Ca2SnS4 (space group No. 62)
functional: HSE06 hybrid DFT
computed smallest direct band-gap energy E_g,dir: 3.44 eV
computed band gap with SOC: 3.42 eV
computed lowest direct bandgap including spin-orbit interaction: 3.42 eV
lab value: Ca2SnS4 (orthorhombic): band gap 2.32 eV

Cs2PtI4 (space group No. 139)
functional: r2SCAN+rVV10
computed smallest direct band-gap energy E_g,dir: 1.72 eV
computed band gap with SOC: 1.45 eV

LiLaIn2Cl6 (space group No. 12)
functional: HSE06 hybrid DFT
computed smallest direct band-gap energy E_g,dir: 3.89 eV
computed band gap with SOC: 3.75 eV

YAuTe2 (space group R3m)
functional: HSE06 hybrid DFT
computed smallest direct band-gap energy E_g,dir: 1.16 eV
computed band gap with SOC: 0.79 eV
computed lowest direct bandgap including spin-orbit interaction: 0.98 eV

K5CuSb2 (space group No. 166)
functional: HSE06 hybrid DFT
computed smallest direct band-gap energy E_g,dir: 1.66 eV
computed band gap with SOC: 1.34 eV
computed lowest direct bandgap including spin-orbit interaction: 1.51 eV

BaAu2GeSe4 (space group I222)
functional: HSE06 hybrid DFT
computed smallest direct band-gap energy E_g,dir: 1.04 eV
computed band gap with SOC: 1.02 eV
computed lowest direct bandgap including spin-orbit interaction: 1.02 eV

RaZrV2O8 (space group No. 164)
functional: HSE06 hybrid DFT
computed smallest direct band-gap energy E_g,dir: 4.55 eV
computed band gap with SOC: 4.53 eV
computed lowest direct bandgap including spin-orbit interaction: 4.53 eV

LiBiOS (space group Pca21)
functional: r2SCAN+rVV10
computed smallest direct band-gap energy E_g,dir: 1.18 eV
computed band gap with SOC: 0.57 eV

LiAc2RuO6 (space group No. 12)
functional: HSE06 hybrid DFT
computed smallest direct band-gap energy E_g,dir: 2.59 eV

K2PbCl4F2 (space group C2/m)
functional: HSE06 hybrid DFT
computed smallest direct band-gap energy E_g,dir: 3.00 eV
computed band gap with SOC: 3.02 eV
computed lowest direct bandgap including spin-orbit interaction: 3.02 eV

KOCN (space group No. 160)
functional: HSE06 hybrid DFT
computed smallest direct band-gap energy E_g,dir: 6.05 eV
computed band gap with SOC: 5.79 eV

MgCoSiO4 olivine
functional: HSE06 hybrid DFT
computed smallest direct band-gap energy E_g,dir: 4.55 eV